Computed values

Crystal  Space group  Case  Theory  Remark  Result
TiCu  R-3m  -  PET-OMat-S (machine-learned potential)  -  minimum optical phonon frequency ω_min at the Γ point (imaginary modes negative) 102.1 1/cm
rhombohedral yttrium scandium indium nitride YScIn2N4  R-3m, #166  -1.5% uniaxial strain along [11-20]  PBEsol  -  minimum optical phonon frequency ω_min at the Γ point (imaginary modes negative) 82.38 1/cm; orientationally averaged electronic relative permittivity ε_r,∞ 8.991; mean long-wavelength refractive index 2.998
hexagonal Na6SbBi  P-6m2, #187  -  LDA  -  minimum optical phonon frequency ω_min at the Γ point (imaginary modes negative) 39.52 1/cm
tetragonal calcium manganese oxide Ca3MnO4  P4/mmm, #123  -  SevenNet-l3i5 (machine-learned potential)  not the ground state  minimum optical phonon frequency ω_min at the Γ point (imaginary modes negative) 79.06 1/cm
rhombohedral scandium bismuth iron oxide Sc2BiFeO6  R3, #146  -  PET-OMat-S (machine-learned potential)  -  minimum optical phonon frequency ω_min at the Γ point (imaginary modes negative) 122.8 1/cm
tetragonal ordered Mg0.5Cd0.5Te  P-4m2, #115  -2.4% uniaxial strain along [001], other dimensions held  PET-OMat-S (machine-learned potential)  -  minimum optical phonon frequency ω_min at the Γ point (imaginary modes negative) 41.46 1/cm
trigonal magnesium cadmium zinc oxide MgCdZnO3  P3m1, #156  -0.75% uniaxial strain along [1-100]  CHGNet 0.3.0 (machine-learned potential)  -  minimum optical phonon frequency ω_min at the Γ point (imaginary modes negative) 68.66 1/cm
monoclinic As2Se3  C2/m, #12  -  SevenNet-l3i5+D3(BJ) (machine-learned potential)  -  minimum optical phonon frequency ω_min at the Γ point (imaginary modes negative) 55.02 1/cm
LaSc2S4Cl  P4/mmm  -  r²SCAN  -  minimum optical phonon frequency ω_min at the Γ point (imaginary modes negative) 48.51 1/cm
rhombohedral bismuth thallium selenide BiTlSe2  R-3m, #166  -  r²SCAN  -  minimum optical phonon frequency ω_min at the Γ point (imaginary modes negative) 40.35 1/cm
half-Heusler MgNiBi  -  -  r²SCAN  -  minimum optical phonon frequency ω_min at the Γ point (imaginary modes negative) 154.2 1/cm
h-BN  -  -2.4% uniaxial strain along [0001]  rev-vdW-DF2  -  minimum optical phonon frequency ω_min at the Γ point (imaginary modes negative) 41.26 1/cm
Hg7S4Se3  R3m  -  PET-MAD-S 1.6+D3(BJ) (machine-learned potential)  -  minimum optical phonon frequency ω_min at the Γ point (imaginary modes negative) 13.02 1/cm
tetragonal CsRbFCl  P4mm, #99  +1% uniaxial strain along [110]  PBE  -  minimum optical phonon frequency ω_min at the Γ point (imaginary modes negative) 18.89 1/cm; orientationally averaged electronic relative permittivity ε_r,∞ 2.175; mean long-wavelength refractive index 1.475
orthorhombic lead tin selenide Pb2SnSe3  Immm, #71  -  PBEsol  -  minimum optical phonon frequency ω_min at the Γ point (imaginary modes negative) 11.51 1/cm
rhombohedral lead tin phosphide PbSnP2  R3m, #160  -  PBE+D3(BJ)  -  minimum optical phonon frequency ω_min at the Γ point (imaginary modes negative) 35.13 1/cm